First-principles data

According to DFT (PBE), yttrium orthoaluminate (No. 167) has an energy relative to the I4/mcm structure of -24.29 meV/atom. At the PET-MAD-S 1.6 (machine-learned potential) level, rock-salt indium monoselenide shows an energy relative to the I4/mcm structure of 5.09 meV/atom. At the DFT (PBEsol) level, cubic lanthanum aluminate (remark: doubtful: it includes the strain energy of another functional's geometry) shows an energy relative to the I4/mcm structure of 5.10 meV/atom. According to AM05, SrHfO3 (Cmcm) (remark: doubtful: it includes the strain energy of another functional's geometry) has an energy relative to the I4/mcm structure of -1.98 meV/atom.